Computed values

According to DFT (r2SCAN), Ca3C3Se [P3m1] has a 2p-projected electron count per C site in the occupied bands of 3.6, a 4p-projected electron count per Se site in the occupied bands of 5.4 and a band center ε_4p − E_VBM of occupied Se states of -2.82 eV. At the DFT (r2SCAN) level, beta-LaSc3(BO3)4 [R32] shows a 5d-projected electron count per La site in the occupied bands of 1.0, a band center ε_5d − E_VBM of occupied La states of -3.12 eV, a 4f-projected electron count per La site in the occupied bands of 0.2, a band center ε_4f − E_VBM of occupied La states of -2.20 eV, a 3d-projected electron count per Sc site in the occupied bands of 1.1 and a band center ε_3d − E_VBM of occupied Sc states of -3.27 eV. At the r2SCAN+rVV10 level, Ba6IrO2 [C2/m] shows a 5p-projected electron count per Ba site in the occupied bands of 5.9, an occupied Ba 5p band center relative to the Fermi level of -13.87 eV, a 5d-projected electron count per Ir site in the occupied bands of 8.9, an occupied Ir 5d band center relative to the Fermi level of -1.69 eV, a 2p-projected electron count per O site in the occupied bands of 5.3 and an occupied O 2p band center relative to the Fermi level of -3.47 eV. According to r2SCAN+rVV10, FeIn2TeSe3 [P1] has a 3d-projected electron count per Fe site in the occupied bands of 6.4, a band center ε_3d − E_VBM of occupied Fe states of -3.15 eV, a 5s-projected electron count per In site in the occupied bands of 1.1, a band center ε_5s − E_VBM of occupied In states of -6.50 eV, a 5p-projected electron count per In site in the occupied bands of 1.6 and a 5s-projected electron count per Te site in the occupied bands of 1.7. At the r2SCAN+rVV10 level, Tl2TcI4Br2 [C2/m] shows a 6s-projected electron count per Tl site in the occupied bands of 2.0, a band center ε_6s − E_VBM of occupied Tl states of -4.14 eV, a 6p-projected electron count per Tl site in the occupied bands of 0.9, a 4d-projected electron count per Tc site in the occupied bands of 5.5, a band center ε_4d − E_VBM of occupied Tc states of -2.85 eV and a 5p-projected electron count per I site in the occupied bands of 5.2. At the r2SCAN+U level, perovskite TlCrO3 shows a 2p-projected electron count per O site in the occupied bands of 5.0 and a band center ε_2p − E_VBM of occupied O states of -3.21 eV. According to r2SCAN+U+rVV10, MoAs2O7 [P21/c] has a 4d-projected electron count per Mo site in the occupied bands of 3.4, a band center ε_4d − E_VBM of occupied Mo states of -4.29 eV, a 4s-projected electron count per As site in the occupied bands of 1.0, a band center ε_4s − E_VBM of occupied As states of -7.57 eV, a 4p-projected electron count per As site in the occupied bands of 1.4 and a band center ε_4p − E_VBM of occupied As states of -4.73 eV. According to DFT (r2SCAN), Sr4Zr4O11 [Pm] has a 4d-projected electron count per Zr site in the occupied bands of 1.9, a band center ε_4d − E_VBM of occupied Zr states of -6.46 eV, a 2p-projected electron count per O site in the occupied bands of 5.1 and a band center ε_2p − E_VBM of occupied O states of -5.67 eV. At the r2SCAN+rVV10 level, BaPt2SnBi [P21/m] shows a 5p-projected electron count per Ba site in the occupied bands of 6.0, an occupied Ba 5p band center relative to the Fermi level of -13.52 eV, a 5d-projected electron count per Pt site in the occupied bands of 9.2, an occupied Pt 5d band center relative to the Fermi level of -3.25 eV, a 5s-projected electron count per Sn site in the occupied bands of 1.5 and an occupied Sn 5s band center relative to the Fermi level of -7.59 eV. At the DFT (r2SCAN) level, Y2Ni4RhSi3 [P-4m2] shows a 3p-projected electron count per Si site in the occupied bands of 3.1 and an occupied Si 3p band center relative to the Fermi level of -3.69 eV. According to r2SCAN+rVV10, AgTi2Te4 [P2/m] has a 5p-projected electron count per Te site in the occupied bands of 4.5 and an occupied Te 5p band center relative to the Fermi level of -3.16 eV. According to r2SCAN+rVV10, Na2LaAcSe4 [P2/m] has a 5d-projected electron count per La site in the occupied bands of 1.7, a 4f-projected electron count per La site in the occupied bands of 0.2, a band center ε_4f − E_VBM of occupied La states of -0.69 eV, a 6d-projected electron count per Ac site in the occupied bands of 1.8, a 5f-projected electron count per Ac site in the occupied bands of 0.5 and a band center ε_5f − E_VBM of occupied Ac states of -1.89 eV.